Simulation summary

When the reaction Al(acac)I* → AlI* + acac* on Al/Co-terminated CoAl(110) (acac: acetylacetonate) is calculated with harmonic transition-state theory on RPBE//rev-vdW-DF2 (remark: the saddle has no imaginary mode on a rigid slab; DFT didn't follow the whole path), the log10 k_b (s⁻¹ per site, unit coverages) at 300 °C is 8.9.
We ran harmonic transition-state theory on rev-vdW-DF2 on the elementary step Al(CH3)2Cl* + TiF4* → Al(CH3)2ClF* + TiF3* on Al-terminated Al3Ti(110) (remark: this method missed its lab check on barriers; only an estimate, as no saddle converged) and found that its log10 k_b (s⁻¹ per site, unit coverages) at 300 °C is 4.6.
When the elementary step CH3Cl* → CH3* + Cl* at the Ni/Si-terminated (111) surface of NiSi is calculated with harmonic transition-state theory on RPBE//rev-vdW-DF2, the log10 k_b (s⁻¹ per site, unit coverages) at 300 °C is -11.1 and the log10 of the reactive sticking coefficient at 300 °C is -6.4.
When the reaction Si3H8* → SiH3SiHSiH3* + H* on Si-terminated IrSi(011) (axes b < a < c) is calculated with harmonic transition-state theory on rev-vdW-DF2 (remark: this method missed its lab check on barriers; an adsorbate has partly split; it probably has a faster way to split; no saddle was found on the path), the log10 k_b (s⁻¹ per site, unit coverages) at 300 °C is -3.4.